Simulation summary

Formula & Case & Theory & Remark & Result \\
\hline
elementary step MoO(CH3)Cl* + * → Mo(CH3)Cl* + O* on Mo(110) & - & rev-vdW-DF2 & this method missed its lab check & E_a from the adsorbed reactant 0.29 eV \\
reaction TiN* → Ti* + N* on N/Ti-terminated TiN(100) & - & rev-vdW-DF2 & this method missed its lab check & E_a from the adsorbed reactant 3.08 eV \\
elementary step Al(CH3)Cl2* + * → Al(CH3)Cl* + Cl* on Rh(211) & - & RPBE//rev-vdW-DF2 & - & E_a from the adsorbed reactant 0.05 eV; saddle-point energy with respect to the gaseous reactant -1.30 eV \\
Al(CH3)Cl2(a) → AlCl2(a) + CH3(a), θ-CuAl2(001), Al termination & - & rev-vdW-DF2 & this method missed its lab check & E_a from the adsorbed reactant 0.70 eV; saddle-point energy with respect to the gaseous reactant -0.94 eV \\
dissociation of adsorbed CH4 into adsorbed CH3 and H on the Al/Ni-terminated NiAl(110) surface & - & optB88-vdW//rev-vdW-DF2 & the same calculation in rev-vdW-DF2 missed its lab check & E_a from the adsorbed reactant 1.46 eV; saddle-point energy with respect to the gaseous reactant 1.32 eV \\
breakup of adsorbed Al(N(CH3)2)F into surface-bound AlF and N(CH3)2 fragments on the Al/Rh-terminated (110) face of RhAl & - & rev-vdW-DF2 & this method missed its lab check & E_a from the adsorbed reactant 0.65 eV \\
elementary step CHCCHO* + * → CHCCO* + H* on Cu(111) & - & r2SCAN+rVV10//rev-vdW-DF2 & the same calculation in rev-vdW-DF2 missed its lab check & E_a from the adsorbed reactant 1.28 eV; saddle-point energy with respect to the gaseous reactant -1.04 eV \\
reaction Al(N(CH3)2)(EtCp)* → Al(N(CH3)2)* + (EtCp)* on Al/Ir-terminated IrAl(110) & - & rev-vdW-DF2 & this method missed its lab check & E_a from the adsorbed reactant 0.41 eV \\
dissociation of adsorbed SiH2I2 into adsorbed SiH2I and an adsorbed I atom on Si-terminated PtSi(011) (axes b < a < c) & - & rev-vdW-DF2 & this method missed its lab check & E_a from the adsorbed reactant 0.10 eV; saddle-point energy with respect to the gaseous reactant -0.48 eV \\
cyclo[C(CH2CH3)(SiI)CHCHCHCH]* → cyclo[C(CH2CH3)(Si)CHCHCHCH]* + I* on Ru/Si-terminated CsCl-type RuSi(110) & - & rev-vdW-DF2 & this method missed its lab check; close to its periodic image, so may depend on the cell's size; DFT didn't follow the whole path & E_a from the adsorbed reactant 0.19 eV \\
the reaction Ru(dmbd)* → Ru* + dmbd* on Al-terminated RuAl(100) & dmbd: 2,3-dimethylbutadiene & rev-vdW-DF2 & this method missed its lab check; DFT didn't follow the whole path & E_a from the adsorbed reactant 1.36 eV \\
SiFI(ads) → SiI(ads) + F(ads) on Si-terminated Mo3Si(110) & - & optB88-vdW//rev-vdW-DF2 & the same calculation in rev-vdW-DF2 missed its lab check; a lower path, on which other bonds change too, may exist; the barrier may be too low, as DFT didn't follow the whole path & E_a from the adsorbed reactant 1.11 eV \\
formation of CHCC* and an adsorbed hydrogen atom from CHCHC* on silicon-terminated C49-type TiSi2(021) (Miller indices for a < c < b) & - & optB88-vdW//rev-vdW-DF2 & the same calculation in rev-vdW-DF2 missed its lab check; a much lower path may exist & E_a from the adsorbed reactant 1.59 eV \\
the reaction cyclo[C(CF3)CHC(CF3)OSiHO]* → SiHOC(CF3)(CHC(CF3)(O))* on Ir(211) & - & optB88-vdW//rev-vdW-DF2 & the same calculation in rev-vdW-DF2 missed its lab check & E_a from the adsorbed reactant 0.72 eV \\
reaction Ru(cyclo[C(C(CH3)2)CHCHC(CH3)CHCH])* → Ru* + cyclo[C(C(CH3)2)CHCHC(CH3)CHCH]* on Ru(10-11) & - & r2SCAN+rVV10//rev-vdW-DF2 & the same calculation in rev-vdW-DF2 missed its lab check & E_a from the adsorbed reactant 1.30 eV \\
the reaction CH3N* → CH2N* + H* on N-terminated ε-TaN(10-11) & - & rev-vdW-DF2 & this method missed its lab check & E_a from the adsorbed reactant 0.85 eV \\
the reaction AlHF* → AlF* + H* on Al-terminated Al3Ta(110) & - & optB88-vdW//rev-vdW-DF2 & the same calculation in rev-vdW-DF2 missed its lab check; the saddle has no imaginary mode on a rigid slab; the top lies below the separated reactants or products & E_a from the adsorbed reactant 0.61 eV \\
reaction Co(CO)3(NO)* → Co(CO)3* + NO* on Co/Si-terminated CoSi(100) precovered with 6.8 Cl per nm² & 1.17 nm² surface supercell & optB88-vdW//rev-vdW-DF2 & the same calculation in rev-vdW-DF2 missed its lab check on clean surfaces' barriers; the surface itself rearranges; a bond is so stretched that an adsorbate may be little more than its pieces; the layer rearranges into a higher form than its reference, and a lower one may exist & E_a from the adsorbed reactant 1.25 eV \\
CH(ads) → C(ads) + H(ads) on W(110) & - & optB88-vdW//rev-vdW-DF2 & the same calculation in rev-vdW-DF2 missed its lab check & E_a from the adsorbed reactant 1.33 eV \\
bond scission in Mo(NH3)Cl5* to give MoCl5* and NH3* on a β-Mo2N(001) slab terminated by Mo and N atoms & - & rev-vdW-DF2 & this method missed its lab check; only an estimate, as no saddle converged & E_a from the adsorbed reactant 0.45 eV \\
reaction SiH2SiH2* → 2 SiH2* on Si-terminated hexagonal MoSi2(10-11) & - & r2SCAN+rVV10//rev-vdW-DF2 & the same calculation in rev-vdW-DF2 missed its lab check; the saddle has no imaginary mode on a rigid slab & E_a from the adsorbed reactant 0.52 eV \\
splitting of surface-bound SiCl3OC(CH3)(CHC(CH3)(O)) into surface-bound acac and SiCl3 fragments on the NiSi2(111) slab terminated by silicon & acac: acetylacetonate & rev-vdW-DF2 & this method missed its lab check; a lower, chelated state may have been missed; only an estimate, as no saddle converged & E_a from the adsorbed reactant 1.17 eV \\
AlHBr(ads) → AlBr(ads) + H(ads) on Al-terminated Al3Ti(110) & - & r2SCAN+rVV10//rev-vdW-DF2 & the same calculation in rev-vdW-DF2 missed its lab check & E_a from the adsorbed reactant 0.41 eV \\
reaction SiCl2N(C(CH3)(NCH3))(CH3)* → Me-amd* + SiCl2* on Ni/Si-terminated NiSi(010) (axes b < a < c) & Me-amd: N,N'-dimethylacetamidinate & optB88-vdW//rev-vdW-DF2 & the same calculation in rev-vdW-DF2 missed its lab check & E_a from the adsorbed reactant 0.39 eV \\